{"compound": "rhombohedral Hf₂Zr₂N₃", "space_group": "R3m", "method": "DFT (r2SCAN)", "electronic DOS in a window of about ±0.2 eV centered on the Fermi energy [states/eV per atom]": 0.635}
{"compound": "hexagonal NbSiC₂", "space_group": "P6₃mc", "system": "(10-10) face, t_film = 11.0 Å", "method": "DFT (PBE)", "electronic DOS in a window of about ±0.2 eV centered on the Fermi energy [states/eV per atom]": 0.322}
{"compound": "SnCu", "system": "(10-10)-oriented film, ca. 11 Å thick, outermost tin exchanged for titanium", "method": "DFT (PBEsol)", "remark": "doubtful", "electronic DOS in a window of about ±0.2 eV centered on the Fermi energy [states/eV per atom]": 0.432}
{"compound": "Tl2VCS", "space_group": "P-6m2", "system": "(11-20) surface, 6.8 Å film", "method": "DFT (LDA)", "remark": "doubtful", "electronic DOS in a window of about ±0.2 eV centered on the Fermi energy [states/eV per atom]": 0.658, "degree of spin polarisation around E_F [%]": 7.99, "maximum local spin moment [Bohr magnetons]": 0.688}